| Compound | System | Functional | Remark | Theoretical energy gap [eV] |
|---|---|---|---|---|
| Al2CuO4 spinel | +1% strain along [111], no Poisson relaxation | HSE06 | doubtful: the run may have ended in a false, metastable or unconverged electronic or spin state | 0.00 |